Calculated properties

Q: What does HSE06-D3(BJ)//r2SCAN+rVV10 give for the etch step (*Si)2(*SiH)Si(CH3) + H2O(g) → (*Si)2Si(CH3)(OH) + *SiH2 (H2O breaking the Si-Si dimer bond) on H/Si(100)-(2×1) with H-Si-Si-H dimers (1.18 nm² cell) (remark: not checked against measurements)?
A: The initial-state adsorption energy Ead (negative for binding) is -0.18 eV and the reaction energy from separated reactants to product is -0.58 eV.

Q: What does HSE06 on r2SCAN+rVV10 geometries give for gadolinium-doped wurtzite AlN (8.33% of cation sites) ((0001) film at -3% biaxial strain, one quasi-random Al44Gd4N48 cell) (remark: this method missed its lab check; 4f levels left out)?
A: The calculated band gap Eg (counting any defect levels) is 5.02 eV.